Simulation summary

With r²SCAN, we obtain for Mg₂IrSn₂ (I4₁/amd) a magnetic moment per atom of 0.00 μB/atom.
Calculations on ScSn (I4₁/amd) with r²SCAN yield a magnetic moment per atom of 0.00 μB/atom.
With rev-vdW-DF2, we obtain for 2H-MoSe₂ a magnetic moment per atom of 0.00 μB/atom.
With r²SCAN, we obtain for Y₃Pd₈Sb₄ (Fm3̄m) a magnetic moment per atom of 0.00 μB/atom.
Calculations on AgAlWO₅ (Cc) with r²SCAN yield a magnetic moment per atom of 0.00 μB/atom.
Calculations on Li₃Al₃(BO₃)₄ (I4̄3d) with GGA-PBEsol yield a magnetic moment per atom of 0.00 μB/atom.
Calculations on CuNbOCl₄ (P4/n) with r2SCAN+rVV10 yield a magnetic moment per atom of 0.00 μB/atom.
With r2SCAN+rVV10, we obtain for RbGaTe2 (I4/mcm) a magnetic moment per atom of 0.00 μB/atom.
Calculations on ordered Hg₀.₅Cd₀.₅Se₂C₂N₂ (I4̄) with r²SCAN yield a magnetic moment per atom of 0.00 μB/atom.
Calculations on Cs2NaYH6 (Fm-3m) with r2SCAN+rVV10 yield a magnetic moment per atom of 0.00 μB/atom.
With r2SCAN+rVV10, we obtain for BaLuCuS3 (Cmcm) a magnetic moment per atom of 0.00 μB/atom.
Calculations on ThIr₂Al (R3̄m) with r²SCAN yield a magnetic moment per atom of 0.00 μB/atom.